{"compound": "one ruthenium atom incorporated on the silicon sublattice of ScSi at 2.1 Å below the scandium-terminated (010) face", "system": "axes c < a < b", "method": "RPBE on rescaled rev-vdW-DF2 geometries", "remark": "the same calculation in rev-vdW-DF2 missed its lab check on pure metals; run without spin, though it may be magnetic", "substitution energy E_sub (Ru on the Si site, elemental solid reference states) [eV]": 1.02}
{"compound": "TiN(100) with Ag in place of one Ti atom 0.2 Å below the surface", "system": "Ag relaxes off the site", "method": "BEEF-vdW on rescaled rev-vdW-DF2 geometries", "remark": "the same calculation in rev-vdW-DF2 missed its lab check on pure metals", "substitution energy E_sub (Ag on the Ti site, elemental solid reference states) [eV]": 4.37, "ΔE_seg (this site minus the equivalent site at 4.2 Å depth) [eV]": -2.29}
{"compound": "cobalt replacing one host atom in the outermost plane of the copper (100) surface", "method": "r²SCAN+rVV10 on rescaled rev-vdW-DF2 geometries", "remark": "the same calculation in rev-vdW-DF2 missed its lab check on pure metals", "substitution energy E_sub (Co from FM bulk Co, Cu to bulk Cu) [eV]": 0.65}
{"compound": "Pt_Ti in Ti5Si3(0001) (Si/Ti-terminated, site depth 5.1 Å)", "method": "BEEF-vdW on rescaled rev-vdW-DF2 geometries", "remark": "the same calculation in rev-vdW-DF2 missed its lab check on pure metals", "substitution energy E_sub (Pt on the Ti site, elemental solid reference states) [eV]": 0.36}